Calculated properties

short-circuited W(110)/Hf0.5Zr0.5O2(001)/W(110) capacitor with a polar Pca2_1 film, 8 cation planes thick, ordered alloy, bcc W strained to fit the film, abrupt single-domain model, polarization counted from cubic fluorite, with 1/2 H added for each outermost cation at its top interface, at the bottom electrode; PBEsol on r2SCAN+rVV10 geometries (remark: the same calculation in r2SCAN+rVV10 missed its lab check; includes any change in the interface's bonding); change in electron barrier height on polarisation reversal (pointing away from the electrode minus towards it) -0.44 eV
a shorted capacitor of wurtzite Al0.75Y0.25N (0001) between Zr(0001) electrodes, 8 cation planes thick, ordered alloy with zigzag chains of the rarer cation, hcp Zr strained to fit the film, single domain; RPBE on r2SCAN+rVV10 geometries (remark: the same calculation in r2SCAN+rVV10 missed its lab check; an interface reacted; a band edge is near the Fermi level in r2SCAN+rVV10, so carriers may spill into the film; includes any change in the interface's bonding); change in electron barrier height on polarisation reversal (pointing away from the electrode minus towards it) -1.12 eV
Ir(001)/P4mm-PbTiO3(001)/Ir(001) junction in short circuit, 16 cation planes thick, ending in TiO2 below and PbO above, fcc Ir strained to fit the film, abrupt single-domain model, at the bottom electrode; PBEsol with a finer k-mesh on r2SCAN+rVV10 geometries (remark: the same calculation in r2SCAN+rVV10 missed its lab check; carriers spilled into the film in r2SCAN+rVV10, so barriers and fields reflect a pinned band edge, not the interface; includes any change in the interface's bonding); change in electron barrier height on polarisation reversal (pointing away from the electrode minus towards it) 0.96 eV
a shorted capacitor of polar (Pca21) Hf0.5Zr0.5O2 (001) between Mo(110) electrodes, 8 cation planes thick, ordered alloy, bcc Mo strained to fit the film, abrupt single-domain model, polarization counted from cubic fluorite, with 1/2 O added for each outermost cation at its top interface, at the top electrode; PBEsol on r2SCAN+rVV10 geometries (remark: the same calculation in r2SCAN+rVV10 missed its lab check; includes any change in the interface's bonding); change in electron barrier height on polarisation reversal (pointing away from the electrode minus towards it) -0.19 eV
a shorted capacitor of polar (Pca21) Hf0.5Zr0.5O2 (001) between Si-ended CoSi2(001) electrodes, 8 cation planes thick, ordered alloy, fluorite-type CoSi2 strained to fit the film, abrupt single-domain model, polarization counted from cubic fluorite, with 1/2 O removed for each outermost cation at its top interface, at the bottom electrode; PBEsol on r2SCAN+rVV10 geometries (remark: the same calculation in r2SCAN+rVV10 missed its lab check; the electrode is strained by up to 5.1%; includes any change in the interface's bonding); change in electron barrier height on polarisation reversal (pointing away from the electrode minus towards it) -0.11 eV
wurtzite Ga0.67Sc0.33N(0001) film sandwiched between Al-terminated IrAl(001) electrodes under short-circuit conditions, abrupt-interface single-domain slab with 8 cation planes, minority cations forming ordered zigzag chains, film lattice imposed in plane on CsCl-type IrAl; PBEsol on r2SCAN+rVV10 geometries (remark: the same calculation in r2SCAN+rVV10 missed its lab check; includes any change in the interface's bonding); change in electron barrier height on polarisation reversal (pointing away from the electrode minus towards it) -1.13 eV
a shorted capacitor of wurtzite Zn0.67Mg0.33O (0001) between V-ended VN(111) electrodes, 8 cation planes thick, ordered alloy with zigzag chains of the rarer cation, rock-salt VN strained to fit the film, single domain; LDA on r2SCAN+rVV10 geometries (remark: the same calculation in r2SCAN+rVV10 missed its lab check; an electrode reconstructed; an interface reacted; carriers spilled into the film in r2SCAN+rVV10, so barriers and fields reflect a pinned band edge, not the interface; includes any change in the interface's bonding); change in electron barrier height on polarisation reversal (pointing away from the electrode minus towards it) -1.31 eV
P4mm PbTiO3(001) slab between two RuO2-terminated SrRuO3(001) electrodes held at the same potential, 17 cation planes thick, ending in PbO, cubic perovskite SrRuO3 strained to fit the film, abrupt single-domain model, with Ca in place of all the outermost cations at its top interface, at the bottom electrode; RPBE on r2SCAN+rVV10 geometries (remark: the same calculation in r2SCAN+rVV10 missed its lab check; sensitive to spin; a band edge is near the Fermi level in r2SCAN+rVV10, so carriers may spill into the film; includes any change in the interface's bonding); change in electron barrier height on polarisation reversal (pointing away from the electrode minus towards it) 1.09 eV
shorted FeCAP made of (001)-oriented Pca21 HfO2 and (0001)-oriented, tungsten-terminated WN electrodes, thickness 8 cation planes, NiAs-structured WN strained in plane to the ferroelectric, atomically sharp interfaces, monodomain, polarization with respect to the cubic fluorite phase; LDA on r2SCAN+rVV10 geometries (remark: the same calculation in r2SCAN+rVV10 missed its lab check; the electrode is strained by up to 6.7%; includes any change in the interface's bonding); change in electron barrier height on polarisation reversal (pointing away from the electrode minus towards it) -0.48 eV
wurtzite-type AlN(0001) layer contacted on both sides by grounded TaC(110) electrodes, thickness 8 cation planes, B1-TaC strained in plane to the ferroelectric, atomically sharp interfaces, monodomain; TASK on r2SCAN+rVV10 geometries (remark: the same calculation in r2SCAN+rVV10 missed its lab check; an electrode reconstructed; includes any change in the interface's bonding); change in electron barrier height on polarisation reversal (pointing away from the electrode minus towards it) 0.09 eV
a shorted capacitor of polar (Pca21) Hf0.5Zr0.5O2 (111) between Ir(111) electrodes, 6 cation planes thick, ordered alloy, fcc Ir strained to fit the film, abrupt single-domain model, polarization counted from cubic fluorite, with 1/2 O removed for each outermost cation at its top interface, at the bottom electrode; PBEsol on r2SCAN+rVV10 geometries (remark: the same calculation in r2SCAN+rVV10 missed its lab check; includes any change in the interface's bonding); change in electron barrier height on polarisation reversal (pointing away from the electrode minus towards it) -0.17 eV
shorted FeCAP made of (001)-oriented Pca21 Hf0.5Zr0.5O2 and (111)-oriented, tantalum-terminated TaN electrodes, 8 cation planes thick, ordered alloy, rock-salt TaN strained to fit the film, abrupt single-domain model, polarization counted from cubic fluorite, with 1 O removed for each outermost cation at its top interface, at the top electrode; RPBE on r2SCAN+rVV10 geometries (remark: the same calculation in r2SCAN+rVV10 missed its lab check; an electrode reconstructed; includes any change in the interface's bonding); change in electron barrier height on polarisation reversal (pointing away from the electrode minus towards it) 0.90 eV
polar o-phase (Pca21) HfO2 (001) layer between two grounded Si-terminated WSi2 (001) contacts, 8 cation planes thick, tetragonal WSi2 strained to fit the film, abrupt single-domain model, polarization counted from cubic fluorite; PBEsol on r2SCAN+rVV10 geometries (remark: the same calculation in r2SCAN+rVV10 missed its lab check; includes any change in the interface's bonding); change in electron barrier height on polarisation reversal (pointing away from the electrode minus towards it) -0.92 eV
shorted FeCAP made of (001)-oriented Pca21 Hf0.5Zr0.5O2 and (111)-oriented, titanium-terminated TiN electrodes, 8 cation planes thick, ordered alloy, rock-salt TiN strained to fit the film, abrupt single-domain model, polarization counted from cubic fluorite, with Y in place of all the outermost cations and 1/2 O removed for each outermost cation at its top interface, at the bottom electrode; LDA on r2SCAN+rVV10 geometries (remark: the same calculation in r2SCAN+rVV10 missed its lab check; includes any change in the interface's bonding); change in electron barrier height on polarisation reversal (pointing away from the electrode minus towards it) 0.39 eV
wurtzite Al0.67Sc0.33N(0001) film sandwiched between Ti-terminated TiN(111) electrodes under short-circuit conditions, 8 cation planes thick, ordered alloy with zigzag chains of the rarer cation, rock-salt TiN strained to fit the film, abrupt single-domain model, with 1 N removed and 1 O added for each outermost cation at its top interface, at the top electrode; TASK on r2SCAN+rVV10 geometries (remark: the same calculation in r2SCAN+rVV10 missed its lab check; the electrode is strained by up to 5.6%; a band edge is near the Fermi level in r2SCAN+rVV10, so carriers may spill into the film; includes any change in the interface's bonding); change in electron barrier height on polarisation reversal (pointing away from the electrode minus towards it) 1.17 eV
short-circuited W(110)/ZrO2(001)/W(110) capacitor with a polar Pca2_1 film, 8 cation planes thick, bcc W strained to fit the film, abrupt single-domain model, polarization counted from cubic fluorite, with 1/2 O removed and 1/2 N added for each outermost cation at its top interface, at the top electrode; PBEsol on r2SCAN+rVV10 geometries (remark: the same calculation in r2SCAN+rVV10 missed its lab check; includes any change in the interface's bonding); change in electron barrier height on polarisation reversal (pointing away from the electrode minus towards it) 0.10 eV
Al(001)/P4mm-PbTiO3(001)/Al(001) junction in short circuit, 16 cation planes thick, ending in TiO2 below and PbO above, fcc Al strained to fit the film, abrupt single-domain model, at the top electrode; r2SCAN+rVV10 (remark: this method missed its lab check; carriers spilled into the film in r2SCAN+rVV10, so barriers and fields reflect a pinned band edge, not the interface; an electrode reconstructed; sensitive to the k-mesh; includes any change in the interface's bonding); change in electron barrier height on polarisation reversal (pointing away from the electrode minus towards it) -0.07 eV; effective electrode screening length (λ_eff) -0.004 Å
shorted capacitor of polar (Pca21) Hf0.5Zr0.5O2 (001) on Ti-ended TiN(111) and under Nb-ended NbN(111), 8 cation planes thick, ordered alloy, rock-salt TiN and rock-salt NbN strained to fit the film, abrupt single-domain model, polarization counted from cubic fluorite, at the bottom electrode; r2SCAN+rVV10 (remark: this method missed its lab check; an electrode reconstructed; electrons in the film probably pin an interface's barrier; includes any change in the interface's bonding); change in electron barrier height on polarisation reversal (pointing away from the electrode minus towards it) 0.47 eV
short-circuited Ru(0001)/HfO2(111)/Ru(0001) capacitor with a polar Pca2_1 film, 10 cation layers thick, hcp Ru strained to match the film, abrupt interfaces, single domain, polarization relative to cubic fluorite; RPBE on r2SCAN+rVV10 geometries (remark: the same calculation in r2SCAN+rVV10 missed its lab check; includes any change in the interface's bonding); change in electron barrier height on polarisation reversal (pointing away from the electrode minus towards it) -0.25 eV
short-circuited Ru/wz-AlN/Ru heterostructure with all layers (0001)-oriented, 8 cation planes thick, hcp Ru strained to fit the film, abrupt single-domain model, with 1 N added for each outermost cation at its top interface, at the top electrode; r2SCAN+rVV10 (remark: this method missed its lab check; includes any change in the interface's bonding); change in electron barrier height on polarisation reversal (pointing away from the electrode minus towards it) 0.10 eV; effective electrode screening length (λ_eff) 0.003 Å